Computed values

Compound; Symmetry; Method; Result
monoclinic RbNaLi6Si2O8; C2/m; r2SCAN meta-GGA; "C44 45.4 GPa; C55 36.3 GPa; C66 44.5 GPa; C15 8.7 GPa; C25 2.1 GPa; C35 -7.3 GPa"
Ti5Pd6Cu; Immm; r2SCAN meta-GGA; "electron occupation of the 3d subshell per titanium atom 2.8; occupied Ti 3d band centre relative to EF -1.98 eV; electron occupation of the 4d subshell per palladium atom 9.2; occupied Pd 4d band centre relative to EF -3.87 eV; electron occupation of the 3d subshell per copper atom 9.7; occupied Cu 3d band centre relative to EF -2.86 eV"
monoclinic Tl3TbBi2Te6; C2/m; r2SCAN+rVV10; average electron effective mass 0.24 m_0
Ba2MgAlTe5; Cmc21; r2SCAN+rVV10; "average QTAIM charge of Ba 1.39 e; average QTAIM charge of Mg 1.63 e; average QTAIM charge of Al 1.95 e; average QTAIM charge of Te -1.27 e"
PdAg2Au3; P21/m; r2SCAN meta-GGA; "reflectivity for light of wavelength 450 nm 51 %; reflectivity for light of wavelength 550 nm 59 %; reflectivity for light of wavelength 633 nm 65 %; reflectivity for light of wavelength 650 nm 66 %"
orthorhombic TlZnVF6; Imma; r2SCAN+U; "shortest V–F bond length 1.91 angstrom; shortest Zn–F bond length 1.98 angstrom; shortest Tl–F bond length 2.68 angstrom"
La2SnF8; C2/m; r2SCAN shifted to the HSE06 gap; "direct absorption edge (α = 1 μm⁻¹) 5.81 eV; computed absorption threshold measured from the band-gap energy 0.21 eV; direct absorption edge (α = 10 μm⁻¹) 5.83 eV; optical absorption coefficient for vertical transitions at a wavelength of 589 nm 0.00 per μm; maximum theoretical PV efficiency for a 0.5-micrometer-thick absorber (direct absorption only) 0.0 %"
orthorhombic TbRhGe; Pnma; r2SCAN meta-GGA; "plasma frequency ωp 3.09 eV; Fermi velocity vF (rms) 4.06 ×10⁵ m/s; resistivity–mean free path product (ρλ) 21.8 ×10⁻¹⁶ Ω m²; plasma frequency along the direction where it is lowest 2.69 eV; ωp,max 3.56 eV; best-axis ρλ 15.9 ×10⁻¹⁶ Ω m²"
C19H14F3OP; P-1; r2SCAN+rVV10; "hole mass 22° off [10−1] 6.8 m_0; hole effective mass at 16° from the b axis 9.3 m_0; hole mass 5° off [1−11] 24 m_0"
cubic BaCu3Se3; Pm-3n; r2SCAN meta-GGA; "electron occupation of the 5p subshell per barium atom 6.0; occupied Ba 5p band centre relative to EF -14.53 eV; electron occupation of the 3d subshell per copper atom 9.7; occupied Cu 3d band centre relative to EF -2.70 eV; electron occupation of the 4p subshell per selenium atom 5.0; occupied Se 4p band centre relative to EF -3.86 eV"
Mn5Ru3; Pmmm; r2SCAN meta-GGA; "μ0M 1.13 T; spin polarization at EF 70 %"
rhombohedral RhTe6I3; R-3c; r2SCAN+rVV10 shifted to the HSE06 gap; "long-wavelength refractive index 3.73; clamped-ion dielectric permittivity ε(∞) 13.9; n at 589 nm 4.46; Δn (long-wavelength limit) 0.426; birefringence Δn at 589 nm 0.409; direct absorption edge (α = 1 μm⁻¹) 1.43 eV"